First-principles data

(100) FeAsO4 surface (Pmn21), 8.7 Å thin film; PBEsol+U (remark: not the ground state; doubtful: it includes the strain energy of another functional's geometry); surface energy γ 0.75 J/m²
(110) Pd2NiAu surface (P4/mmm), 5.9 Å thin film; r²SCAN+rVV10; net magnetic moment μ 0.42 μB per atom
Tl3NbS4 (I-43m), substitutional Hg impurity at the Tl site (Hg_{Tl}), x_Hg = 8.33%; r2SCAN; unit-cell parameter a 7.699 Å; ⟨d_NN⟩ (dopant site, 4-fold coordination) 2.973 Å; relative change in mean atomic volume -1.265 %
(010) PtNiCu2Al6 surface (Cm), 4.1 Å thin film; HSE06; E_vac − E_F 4.65 eV
CdZn5S5Se (Cm); HSE06; computed maximum gap around the Fermi energy 2.487 eV; computed energy gap between occupied and unoccupied states 2.487 eV
CdHg2Zn3S6 (P3m1), neutral native Cd interstitial (Cd_{i}), supercell size: 48 atoms, reference: pure elements; rev-vdW-DF2 (remark: doubtful: it includes the strain energy of another functional's geometry); ΔE_f 0.99 eV
WMo2Se3Te3, neutral Se-on-Te antisite (next to 2 Mo and 1 W) in a sheet, 27-atom cell; r²SCAN+rVV10 (remark: doubtful); ionization potential (IP) 5.13 eV
(110) ZnO2 surface (Pa-3), 8.6 Å thin film; PBEsol; ionization potential (IP) 5.41 eV
(100) CaPtAl surface (P4/nmm), 8.4 Å thin film; r2SCAN; surface energy γ 1.08 J/m²
Y8Ru (P-62m), neutral Y-site vacancy (V_{Y}) (13-fold site), supercell of 27 atoms, under yttrium-rich conditions; PET-OMat-S (machine-learned potential); ΔE_f 1.53 eV
RbNiC2N2Br (I4/mmm), neutral Ni-site vacancy (V_{Ni}) (next to 4 N), supercell size: 28 atoms; r²SCANh (remark: doubtful); computed maximum gap around the Fermi energy 1.026 eV; computed energy gap between occupied and unoccupied states 1.026 eV; cell spin magnetic moment 2 Bohr magnetons; largest atomic spin magnetic moment 1.651 Bohr magnetons
(11-20) Y2CF2 surface (P-3m1), 5.4 Å thin film; r²SCAN+D3(BJ); computed energy gap 0.68 eV
Sr2Ru3O8 (C2/m), (110) surface, 16.2 Å film; PBEsol (remark: doubtful); surface energy γ 0.81 J/m²
VPt3 (Pm-3m), substitutional Y impurity at the vanadium site (Y_{V}), 1 out of 8; PBEsol (remark: doubtful); cell spin magnetic moment 8.096 Bohr magnetons
Pt5Ag4 (I4/mmm); PBEsol; average DOS within approximately ±0.2 eV of the Fermi level 0.646 states/eV per atom
MgGeP2 (I-42d); DD-RSH-CAM+SOC; computed maximum gap around the Fermi energy 2.172 eV; computed energy gap between occupied and unoccupied states 2.172 eV; vs observed: MgGeP2 (sphalerite, F-43m): band gap = 2.0 eV
(11-20) InAlAsSb surface (P3m1), 4.3 Å thin film; r2SCAN; ionization potential (IP) 5.53 eV
ScInGaN3 (Cc); HISS; computed maximum gap around the Fermi energy 3.972 eV; computed energy gap between occupied and unoccupied states 3.972 eV
Hf2Ti4SiGeO16 (Immm); PBEsol; hole effective mass m_h* harmonically averaged over directions 2.074 m0; median photon energy hν for optical transitions 6.343 eV; mixing energy relative to HfTi2GeO8 and HfTi2SiO8 in the Cmmm structure 1.980 meV/atom
(11-20) Nb2CuC MAX phase surface, 7.8 Å thin film; N12; average DOS within approximately ±0.2 eV of the Fermi level 0.751 states/eV per atom
(100) NiAl2 surface (I4/mmm), 10.0 Å thin film; HSE03; computed energy gap 0.00 eV
Mg2CdY3Cu3 (Amm2); PET-MAD-S 1.6 (machine-learned potential); bulk modulus K 57 GPa
Mg2HfPd9 (P4/mmm), neutral Pd-on-Mg antisite (Pd_{Mg}), supercell size: 48 atoms, reference: pure elements; r2SCAN; ΔE_f 1.64 eV
ZrPtIn2 (P4/mmm); HSE06; average DOS within approximately ±0.4 eV of the Fermi level 0.352 states/eV per atom